{"formula": "gaseous TiMe4", "case": "name: tetramethyltitanium", "xc": "binary-encounter-Bethe (BEB) theory on Hartree-Fock orbitals with an ωB97M-V threshold", "remark": "not checked against measurements; Hartree-Fock's electronic state may differ from DFT's", "peak total electron-impact ionization cross section [Å²]": 16.6, "electron energy at the peak of the ionization cross section [eV]": 72}
{"formula": "Si-terminated fluorite NiSi2(111) roughened by 0.75 monolayer of its own atoms on random lattice sites", "case": "slab cut with its surface layer 0.78 Å above the adjacent (Ni) layer, cell cross section 151 Å², mean of 2 samples", "xc": "DFT-r2SCAN", "remark": "not checked against measurements", "fraction of reflected electrons that keep their in-plane wavevector": 0.60, "fraction of electrons reflected into another band": 0.33}
{"formula": "c-Si", "case": "C–vacancy pair, charge -1, spin 1/2, about Cs symmetry, nucleus: C with 3 Si at 1.86 Å, part of the defect, 4.35 Å from the atom with the most spin", "xc": "PBEsol on HSE06 geometries", "isotropic ¹³C hyperfine coupling a [MHz]": 5.95, "axial ¹³C hyperfine coupling b (A∥ = a + 2b) [MHz]": 3.19, "net spin on the atom (in its Voronoi cell) [electrons]": 0.035}
{"formula": "one sodium atom on an unsupported 1T-phase PtSe2 monolayer with one selenium vacancy on the upper side", "case": "adsorption minimum, atom coming from beneath the sheet", "xc": "r²SCAN+rVV10", "Bader charge of Na [e]": 0.89, "Hirshfeld moment of Na [μB]": 0.00, "net spin moment [μB]": 1, "shortest Na-Se distance [Å]": 2.87, "shortest Na-Pt distance [Å]": 3.14}
{"formula": "amorphous Si3N4, surface groups: 4.3 NH2/nm² + 4.3 NH/nm²", "case": "reaction C5H7O2* + H2O → Hacac + OH* at a full inhibitor layer of acetylacetone (enol) (bound by Hacac + NH2* → C5H7O2* + NH3; 3.4 per nm²), A = 1.16 nm² per cell", "xc": "r²SCAN+rVV10", "remark": "its edge-sharing tetrahedra may be unusually reactive; one patch of a glass that a learned potential made; the slab has a lower form", "length of the new O-Si bond in the product [Å]": 1.65}
{"formula": "IrSi(011) surface reaction cyclo[CH(SiCl)CHCHCHCH]* → cyclo[CH(Si)CHCHCHCH]* + Cl* (silicon termination, unit cell with b < a < c)", "xc": "rev-vdW-DF2", "remark": "this method missed its lab check; the saddle is mainly another motion than the bond's breaking", "activation barrier from the adsorbed reactant [eV]": 0.74}
{"formula": "Hf1 O4 Si1", "sg": "I41/amd", "case": "Bi dopant on a Hf site, charge-state-specific ground-state geometry", "xc": "DD-r²SCAN", "remark": "the supercell may bias an open shell's anisotropy; not checked against measurements", "slope of the formation energy with tensile biaxial strain in the (001) plane (charge 0) [meV/%]": -140, "slope of the formation energy with tensile strain under uniaxial stress along [100] (charge 0) [meV/%]": -66}
{"formula": "polar orthorhombic ZrO2 (space group 29) with a cation-site Ge fraction of 6.25%", "case": "mechanically free, single Zr30Ge2O64 SQS, monodomain, long axis as 1, polarization as 3, sign of P taken from the fluorite reference", "xc": "DFT-HSE06", "remark": "not checked against measurements", "elastic constant C44 [GPa]": 79, "elastic constant C55 [GPa]": 47, "elastic constant C66 [GPa]": 92}
{"formula": "amorphous In-Ga-Zn oxide (In:Ga:Zn = 4:1:1)", "case": "Zn atom (bonded to 5 O at 1.92 to 2.28 Å), defect-free, quenched sample 4", "xc": "r²SCAN with semicore states", "remark": "such values missed their lab check; a learned potential made the glass", "quadrupole coupling C_Q of ⁶⁷Zn [MHz]": -26.3}
{"formula": "(3OH + H2O)/AlN(0001) with one adsorbate on each top-layer Al", "case": "surface O atom (bonded to 2 H and Al; donating an H bond to Cl, donating an H bond to O; level with the adsorbate-free surface's top heavy atom) beside reacted HfCl4 (split into Cl3Hf (on O) and Cl (with no bond to the surface)), areal coverage of 1.00 per square nanometer", "xc": "PBEsol ΔSCF on r²SCAN+rVV10 geometries", "remark": "its lab check passed, but had no case like this; the slab has an unscreened polarization field; the surface is metastable, as it has a lower form; the slab's own field lowers the top's lines by roughly 0.55 eV against the substrate's; other products may be lower", "core-level O 1s binding energy (from the vacuum level of the adsorbate-free surface, calibrated to one measured line) [eV]": 537.56}
{"formula": "amorphous oxide with a metal composition of In:Ga:Zn = 1:2:1", "case": "Zn atom (neighbours O at 1.92, 1.97 and 1.98 Å; H at 1.68 Å; nearest metal Ga at 3.04 Å; 1.68 Å from the defect) at interstitial H (charge -1; as H on metal; nearest metals Zn at 1.7 Å, In at 2.0 Å, In at 2.6 Å, Zn at 3.0 Å and Ga at 3.1 Å)", "xc": "LAK ΔSCF on r²SCAN geometries", "remark": "not checked against measurements; a learned potential made the glass; usually not the lowest form at this charge; without the cell's charged background, about 0.2 eV higher per unit of positive charge", "core-level Zn 2p binding-energy shift (relative to its element's mean in the defect-free film) [eV]": 0.06}
{"formula": "isolated Ti adatom on an unsupported hBN monolayer", "xc": "r²SCAN+rVV10", "remark": "not checked against measurements", "binding energy of the free neutral atom to the sheet (positive if bound) [eV]": 0.84}
{"formula": "surface reaction TiI4* → TiI3* + I* on the Al-terminated γ-TiAl(110) surface", "xc": "rev-vdW-DF2", "remark": "this method missed its lab check; an adsorbed state has a lower form, perhaps behind a barrier; DFT didn't follow the whole path", "activation barrier from the adsorbed reactant [eV]": 0.13}
{"formula": "isolated neutral Mg–Lu atom pair", "case": "lowest state found, E(AB) − E(A) − E(B)", "xc": "scalar-relativistic CCSD(T)", "remark": "not checked against measurements", "interaction energy (1.2 Å apart) [eV]": 49.15, "interaction energy (1.3 Å apart) [eV]": 33.85, "interaction energy (1.4 Å apart) [eV]": 23.59, "interaction energy (1.5 Å apart) [eV]": 16.79, "interaction energy (1.6 Å apart) [eV]": 12.23, "interaction energy (1.8 Å apart) [eV]": 6.849}
{"formula": "reaction RuH2(PF3)4(g) + Al(CH3)3(g) + 1/2 H2(g) → RuAl(s) + 4 PF3(g) + 3 CH4(g)", "xc": "RPBE//rev-vdW-DF2", "remark": "this method missed its lab check, putting depositions too far uphill", "electronic reaction energy [eV]": -1.71, "reaction free energy with each gas at 1 bar (200 °C) [eV]": -4.61, "reaction free energy with each gas at 1 bar (300 °C) [eV]": -5.20, "reaction free energy with each gas at 1 bar (400 °C) [eV]": -5.78}
{"formula": "amorphous oxide with a metal composition of In:Ga:Zn = 2:1:1", "case": "In atom (bonded to 6 O; 3.91 Å from the defect) at interstitial H (charge -1; as H on metal; nearest metals In at 1.8 Å, In at 1.9 Å, Ga at 2.8 Å, In at 3.4 Å and Ga at 3.5 Å)", "xc": "DFT-r2SCAN", "remark": "such values missed their lab check, which had only other elements; a learned potential made the glass; usually not the lowest form at this charge", "quadrupole coupling C_Q of ¹¹⁵In [MHz]": 124, "field-gradient asymmetry η": 0.65}
{"formula": "reaction MoO(Cp)* → Mo(Cp)* + O* on Mo(110)", "xc": "RPBE//rev-vdW-DF2", "remark": "this method puts whole depositions too far uphill", "reaction energy (each species adsorbed separately) [eV]": -0.06}
{"formula": "the gas-phase ion-pair formation e⁻ + Si2Br6 → SiBr3⁺ + SiBr3⁻ + e⁻", "case": "parent molecule: hexabromodisilane", "xc": "r²SCAN-D4//ωB97X-D3(BJ)", "remark": "not checked against measurements", "thermochemical threshold energy at 0 K [eV]": 7.64}
{"formula": "InGaZnO4 (amorphous, low density, 5.53 g/cm³)", "case": "O atom (neighbours Zn at 1.98 Å (which has 4 O), In at 2.06 Å (5 O), In at 2.07 Å (5 O), In at 2.48 Å (6 O); 2.63 Å from the defect) at an O vacancy holding one H (charge +1; as H on metal; the missing O was bonded to 3 In and 1 Ga; nearest metals Ga at 1.9 Å, In at 2.2 Å, In at 2.4 Å, In at 2.6 Å and Zn at 3.3 Å)", "xc": "LAK on r²SCAN geometries", "remark": "such values missed their lab check; a learned potential made the glass; includes a lasting rearrangement of the glass", "quadrupole coupling C_Q of ¹⁷O [MHz]": 2.99, "field-gradient asymmetry η": 0.40}
{"formula": "zircon (ZrSiO4)", "case": "Zn dopant on a Zr site", "xc": "DD-RSH-CAM", "distance from the Zn atom to its nearest neighbour, O (charge 0) [Å]": 2.01, "displacement of the Zn atom from the lattice site (charge 0) [Å]": 0.36, "distance from the Zn atom to its nearest neighbour, O (charge -2) [Å]": 2.16, "displacement of the Zn atom from the lattice site (charge -2) [Å]": 0.00}
{"formula": "amorphous oxide with a metal composition of In:Ga:Zn = 1:4:1", "case": "O atom (neighbours Ga at 1.86 Å (which has 4 O), In at 2.06 Å (5 O), In at 2.15 Å (5 O)), undefected host, quenched structure no. 1", "xc": "r²SCAN ΔSCF", "remark": "not checked against measurements; a learned potential made the glass", "core-level O 1s binding-energy shift (relative to its element's mean in the defect-free film) [eV]": -0.03}
{"formula": "S-site Cl in free-standing 1T-HfS2 single layer", "xc": "r²SCAN+rVV10", "most stable charge with Fermi level in mid gap [e]": 1}
{"formula": "an O vacancy with added F near the interface of amorphous HfO2 on amorphous InGaZnO4", "case": "0.0 Å into the amorphous HfO2 from interface 1", "xc": "DFT-HSE06", "remark": "one site in one model; includes a wider rearrangement of the stack; a lower structure may be missing; not checked against measurements", "passivation reaction energy (negative if exothermic) exchanging atoms with F2 molecules (Fermi level at mid-gap of amorphous InGaZnO4) [eV]": -2.30, "passivation reaction energy (negative if exothermic) from HF, releasing 1/2 H2 (Fermi level at mid-gap of amorphous InGaZnO4) [eV]": 0.60}
{"formula": "3C-SiC", "case": "Pt dopant on a C site, charge state +1, 1 unpaired electron, free-carrier scattering neglected, defect concentration 1 × 10²⁰ cm⁻³", "xc": "PBEsol (partly with r²SCAN force constants) + T-matrix and Boltzmann transport", "remark": "the same calculation in r2SCAN missed its lab check on dopants that give free carriers; the defect's scattering is probably a little low; leaves out scattering by the defect's spin or reorientation; from a small supercell, whose images affect the defect strongly; rough, as it relaxed to another structure than r2SCAN's; that move may be an artifact of one k-point; rough, as its distortion may be an artifact of one k-point", "lattice thermal conductivity at 300 K (free paths limited by boundaries to 20 nm) [W/(m K)]": 28.2, "lattice thermal conductivity at 300 K (free paths limited by boundaries to 100 nm) [W/(m K)]": 60.3, "lattice thermal conductivity at 300 K (free paths limited by boundaries to 1000 nm) [W/(m K)]": 94.8}
{"formula": "a-InZnO (In:Zn = 5:1)", "case": "O atom (bonded to 4 In; to 3 In without the defect; 2.35 Å from the defect) at interstitial H (charge -1; as H on metal; nearest metals In at 1.9 Å, In at 1.9 Å, In at 2.1 Å, In at 3.0 Å and In at 3.2 Å)", "xc": "DFT-r2SCAN", "remark": "not checked against measurements; a learned potential made the glass; usually not the lowest form at this charge; without the cell's charged background, about 0.2 eV higher per unit of positive charge; with the core hole its sign may differ", "initial-state O 1s binding-energy shift (relative to its element's mean in the defect-free film) [eV]": -0.08, "initial-state O 1s binding-energy shift (relative to the same atom without the defect) [eV]": -0.17}
{"formula": "GaF3(01-12) with an extra GaF3 formula unit", "case": "reaction Ga(hfac)3* → Ga(hfac)3(g) at the added Ga atom (originally bonded to 6 F), surface area of 2.01 nm² per cell", "xc": "HSE06-D3(BJ)//r²SCAN+rVV10", "remark": "not checked against measurements; a state may be metastable", "desorption energy of the etch product [eV]": 1.65}
{"formula": "bare monoclinic ZrO2(-111)", "case": "ordered monolayer of the sulfonic acid C18H38O3S (R-SO3H → RSO3* + H*, R = octadecyl, H* on a surface anion), 2.25 molecules per nm², 1 per cell", "xc": "rev-vdW-DF2", "remark": "not checked against measurements", "reaction energy per molecule (from the uncoated surface and the gas, negative if favourable) [eV]": -4.39, "reaction energy per area (from the uncoated surface and the gas, negative if favourable) [eV/nm²]": -9.9}
{"formula": "zinc-blende ZnSe", "case": "Sn dopant on a Zn site, defect charge of +2", "xc": "DFT-HSE06", "distance from Sn to Se (the 4 nearest Se) [Å]": 2.55, "stretching force constant between Sn and Se (the 4 nearest Se) [eV/Å²]": 7.2}
{"formula": "CH2NHCHC* dissociation to CHNHCHC* + H* at the (111) surface of nickel", "xc": "RPBE//rev-vdW-DF2", "remark": "not checked against measurements", "reaction energy (each species adsorbed separately) [eV]": -0.07}
{"formula": "antiparallel bilayer of ZrS2 on GaSe midway between AbbA BaC and AbbA CbA stacking", "case": "site order bottom to top, uppercase = anion, coherently strained layers", "xc": "HSE06-D3(BJ) on r²SCAN+rVV10 geometries", "remark": "not checked against measurements; sensitive to the layer spacing, which this method didn't relax", "energy relative to AbbA BaC stacking [meV per unit cell]": 10.60}
{"formula": "gas-phase dissociative ionization e⁻ + W(vinyl)Cl5 → W(vinyl)Cl4⁺ + Cl + 2 e⁻", "xc": "PBE0-D3(BJ)//ωB97X-D3(BJ)", "remark": "not checked against measurements", "thermochemical threshold energy at 0 K [eV]": 10.02}
{"formula": "periodic anatase TiO2/SiO2 (100) heterostructure", "case": "1 cation layers alternating with 1, no applied stress, P21/m space group", "xc": "r²SCAN+rVV10", "remark": "not checked against measurements", "mean bond length of Si [Å]": 1.779, "shortest bond of Si [Å]": 1.719, "effective coordination number of Si": 5.9, "largest displacement of Si from its ideal site [Å]": 0.15, "mean bond length of Ti [Å]": 1.925, "shortest bond of Ti [Å]": 1.881}